crystal	symmetry	system	method	remark	result
InP	F-43m	In vacancy at the P core of the perfect 60° dislocation, Burgers vector 1/2⟨110⟩, line along ⟨110⟩, glide plane (111), core structure: glide set, with a 5/7 ring and a single period, one defect per 16.7 Å of line	r²SCAN	this method missed its lab check in Si; the core shifts or is rebuilt, so it depends on the defects' spacing; includes the potential of a charged line, which depends on the cell; a neighbour fills the vacancy at the core or in the bulk	dislocation binding energy for a Fermi level 0.53 eV above the valence band maximum, positive if attractive 1.87 eV; dislocation binding energy for a Fermi level 0.89 eV above the valence band maximum, positive if attractive 1.84 eV
cubic boron monophosphide	F-43m, cubic	P_B at the B core of the 30° Shockley partial dislocation, Burgers vector 1/6⟨112⟩, line along ⟨110⟩, glide plane (111), core structure: glide set, with its core atoms paired along the line, one defect per 12.8 Å of line	r²SCAN	this method missed its lab check in Si; includes the potential of a charged line, which depends on the cell	defect–dislocation interaction energy at defect charge q = +2, with attraction counted as positive 1.80 eV; defect–dislocation interaction energy at defect charge q = +1, with attraction counted as positive 1.74 eV
cubic aluminium arsenide	F-43m, cubic	In_Al at the Al core of the 90° Shockley partial dislocation, Burgers vector 1/6⟨112⟩, line along ⟨110⟩, glide plane (111), core structure: glide set, with the double-period reconstruction, one defect per 16.1 Å of line	r²SCAN	this method missed its lab check in Si	dislocation binding energy for a Fermi level 0.78 eV above the valence band maximum, positive if attractive 0.38 eV; dislocation binding energy for a Fermi level 1.29 eV above the valence band maximum, positive if attractive 0.35 eV
GaAs	F-43m	Si on As's site at the perfect screw dislocation, Burgers vector 1/2⟨110⟩, line along ⟨110⟩, core structure: glide set, reconstructed with a double period, one defect per 16.0 Å of line	r²SCAN	this method missed its lab check in Si	dislocation binding energy for a Fermi level 0.14 eV above the valence band maximum, positive if attractive 0.63 eV; dislocation binding energy for a Fermi level 0.79 eV above the valence band maximum, positive if attractive 0.50 eV
cubic germanium	Fd-3m, cubic	substitutional Pb on the Ge site at a perfect screw dislocation, Burgers vector 1/2⟨110⟩, line along ⟨110⟩, core structure: glide set, reconstructed with a double period, one defect per 16.1 Å of line	HSE06 on r2SCAN geometries	the same calculation in r2SCAN missed its lab check in Si; the clean core has a lower form, which was corrected for; an electronic state is unsure	dislocation binding energy for a Fermi level 0.17 eV above the valence band maximum, positive if attractive 0.32 eV; dislocation binding energy for a Fermi level 0.42 eV above the valence band maximum, positive if attractive 0.32 eV
cubic platinum	Fm-3m, cubic	interstitial B at the dislocation whose line lies at 60° to its 1/2⟨110⟩ Burgers vector, slip vector 1/2⟨110⟩ on (111), line sense along ⟨110⟩, one defect per 8.3 Å of dislocation length	r2SCAN on PBEsol geometries	this method missed its lab check in other metals	binding energy to the dislocation (positive = attractive) 0.83 eV
cubic carborundum	F-43m, cubic	B substituting for Si at the C core of a 30° Shockley partial, Burgers vector 1/6⟨112⟩, line along ⟨110⟩, glide plane (111), core structure: glide set, with its core atoms paired along the line, one defect per 12.3 Å of line	dielectric-dependent r2SCAN hybrid on r2SCAN geometries	the same calculation in r2SCAN missed its lab check in Si	defect–dislocation interaction energy at defect charge q = -1, with attraction counted as positive 0.36 eV
Ta	Im-3m	Hf on Ta's site at the ⟨100⟩ edge dislocation, Burgers vector ⟨100⟩, line along ⟨011⟩, glide plane (011), one defect per 9.3 Å of line	r2SCAN on PBEsol geometries	this method missed its lab check	binding energy to the dislocation (positive = attractive) 1.11 eV
hexagonal aluminium nitride	P6_3mc, hexagonal	Cr substituting for Al at a mixed (a+c) threading dislocation, b = 1/3⟨11-23⟩, line direction [0001], slip plane (1-100), lowest-energy core found, one defect every 10.0 Å along the line	dielectric-dependent r2SCAN hybrid on r2SCAN geometries	the same calculation in r2SCAN missed its lab check in Si; may not be converged with the cell's size	defect–dislocation interaction energy at defect charge q = 0, with attraction counted as positive 1.64 eV
cubic elemental silicon	Fd-3m, cubic	Ni dopant on the Si lattice site at the Shockley partial with 90° between its line and Burgers vector, Burgers vector 1/6⟨112⟩, line along ⟨110⟩, glide plane (111), core structure: glide set, with the single-period reconstruction, one defect per 15.4 Å of line	dielectric-dependent r2SCAN hybrid on r2SCAN geometries	the same calculation in r2SCAN missed its lab check; the clean core has a lower form, which was corrected for	segregation energy from the bulk (charge state -1) to the dislocation core (charge state 0), Fermi level at mid-gap, sign chosen so that positive means attraction 1.64 eV
cubic gallium monophosphide	F-43m, cubic	S substituting for P at the Ga core of a 30° Shockley partial, Burgers vector 1/6⟨112⟩, line along ⟨110⟩, glide plane (111), core structure: glide set, with its core atoms paired along the line, one defect per 15.4 Å of line	HSE06 on r2SCAN geometries	the same calculation in r2SCAN missed its lab check in Si; includes the potential of a charged line, which depends on the cell	dislocation binding energy for a Fermi level 0.71 eV above the valence band maximum, positive if attractive 0.42 eV; dislocation binding energy for a Fermi level 1.96 eV above the valence band maximum, positive if attractive 0.42 eV
cubic palladium	Fm-3m, cubic	Pd-site V impurity at the edge dislocation (b = 1/2⟨110⟩), slip vector 1/2⟨110⟩ on (111), line sense along ⟨112⟩, one defect per 9.5 Å of dislocation length	RPBE on PBEsol geometries	the same calculation in r2SCAN missed its lab check in other metals	binding energy to the dislocation (positive = attractive) 0.10 eV